First-principles data

| compound | symmetry | case | method | remark | result | experiment |
|---|---|---|---|---|---|---|
| Cu1 Zn1 | - | film with its surfaces parallel to the (110) planes, t ≈ 8 Å, outermost Cu atoms replaced with Ag | DFT-PBE | - | mean nearest-neighbour distance 2.604 Å; z_max − z_min of the atomic positions 7.255 Å; nearest-neighbour separation between a substitutional atom and the host film 2.602 Å | - |
| RuNiAl6 | P-6m2 | Ag substituting for Ru, 1 in 4 | DFT (LDA) | - | DOS near EF (about ±0.4 eV) 0.325 states/eV per atom | - |
| I1 Li1 O1 Pb1 | No. 12 | (0 1 0)-oriented surface, 8.1 Å slab | r2SCAN+rVV10 | - | electron affinity χ 2.54 eV | - |
| Fe1 S1 | - | Au_Fe center in a sheet, with 25% gold | DFT (LDA) | - | DOS near EF (about ±0.4 eV) 0.737 states/eV per atom | - |
| Al1 In1 P1 Sb1 | No. 156 | (11-20)-oriented surface, 4.3 Å slab | DFT-PBE | - | theoretical electronic band gap 1.55 eV | - |
| Ga1 P6 Sb1 | No. 160 | (11-20)-oriented surface, 18.2 Å slab | DFT-r2SCAN | - | DOS near EF (about ±0.2 eV) 0.189 states/eV per atom | - |
| GaAl2InO6 | R3 | neutral Ga-on-Al antisite (site 2 of 2), 40-atom cell, from the pure elements | DFT (LDA) | doubtful: it includes the strain energy of another functional's geometry | E_f 2.86 eV | - |
| Ga1 Sb1 | - | neutral Vac_Ga center, 32-atom cell, Sb-rich growth conditions | PET-MAD-S 1.6 (machine-learned potential) | - | E_f 1.81 eV | - |
| Cd1 O2 Zn1 | No. 115 | neutral Vac_Cd center, -2.4% biaxial epitaxial strain on (001) (ordered-phase indexing), 32-atom simulation cell | DFT-PBE | doubtful: the moment doesn't fit the electron count, so bands are partly filled on this k-mesh | theoretical largest Eg near the Fermi energy 0.321 eV; theoretical HOMO-LUMO energy gap ΔEHL 0.000 eV | - |
| Cu3Au-type Pt3Zn | - | - | DFT-PBEsol | doubtful | average Fermi velocity 4.105 10⁵ m/s | - |
| Cu1 Ni2 Sn1 | No. 40 | - | MACE-MPA-0 (machine-learned potential) | - | lowest zone-centre optic mode frequency (negative when imaginary) 81.61 cm⁻¹ | - |
| Ge3 Si3 Sn2 | No. 8 | - | PET-MAD-S 1.6 (machine-learned potential) | - | ΔHf 0.18 eV atom⁻¹ | - |
| Re1 Si1 Ti1 | No. 189 | (10-10)-oriented surface, 19.7 Å slab | DFT-PBE | - | mean nearest-neighbour distance 2.506 Å; slab thickness d between the centres of the outermost atoms 17.90 Å; shortest interatomic distance 2.409 Å | - |
| α-SnO | No. 129 | two-dimensional structure, 1L nanosheet | DFT (LDA) | - | electron affinity χ 2.68 eV | SnO (P4/nmm): electron affinity = 3.8 eV (printed film about 4 nm thick, UPS) |
| Au1 Mg2 Sn2 Zn1 | No. 160 | Mn_Mg center (4-fold site), 1 out of 8 | DFT-PBE | - | DOS near EF (about ±0.4 eV) 0.281 states/eV per atom; spin polarisation in the vicinity of the Fermi level 11.16 %; total spin magnetic moment of the cell 3.945 μB; largest local spin magnetic moment μ_spin 4.136 μB | - |
| sudburyite (PdSb) | P63/mmc | - | DFT-PBE | - | DOS near EF (about ±0.2 eV) 0.426 states/eV per atom; average Fermi velocity 8.292 10⁵ m/s | - |
| In3Al2P5 | Imm2 | - | DFT-r2SCAN | doubtful: it includes the strain energy of another functional's geometry | ΔHf -0.52 eV atom⁻¹ | - |
| C1 Mo1 N1 Nb1 | No. 156 | (11-20)-oriented surface, 7.3 Å slab | DFT-r2SCAN | doubtful: it includes the strain energy of another functional's geometry | E_surf 2.58 J/m² | - |
| S4 Sn1 Ti1 | No. 164 | neutral Vac_S center (next to 3 Ti), biaxially strained by -1.2% in the (0001) plane, supercell of 24 atoms, pure-element chemical potentials | DFT (LDA) | doubtful: it includes the strain energy of another functional's geometry | E_f 2.72 eV | - |
| PbZrO3 | P4mm | - | DFT-r2SCAN | - | theoretical electronic band gap 2.60 eV | - |
| Mo1 Si4 W1 | No. 65 | - | DFT-PBEsol | doubtful: it includes the strain energy of another functional's geometry | ΔHf -0.52 eV atom⁻¹ | - |
| Si1 V1 W1 | No. 189 | - | PET-OMat-S (machine-learned potential) | - | average volume per atom 14.2 Å³/atom | - |
| Ge3 Si1 | No. 115 | - | DFT-PBE | - | a-axis lattice constant 4.019 Å; cell parameter along the c axis 5.686 Å | - |
| Mo2 W1 | No. 164 | - | DFT-PBEsol | - | DOS near EF (about ±0.2 eV) 0.563 states/eV per atom; average Fermi velocity 7.550 10⁵ m/s | - |